Simulation summary

[hybrid DFT (HSE06)] hexagonal N₃Ti₄Zn (P6₃/mmc), C_N (site 2 of 2), with 16.7% carbon: D(E) averaged from about 0.4 eV below to about 0.4 eV above E_F = 0.366 states/eV per atom